- adsorbed titanium cluster of 6 atoms on clean distorted cubic TaN(100), unreacted with the surface: DFT (PBEsol) (remark: the same calculation in r2SCAN+rVV10 missed its lab check; a larger cell may hold a lower, longer shape; rests on an intact structure that is metastable against reacting with the surface; a soft, vacancy-free slab, unlike the real crystal) energy of the heaped or upright form less the flat-lying form 1.08 eV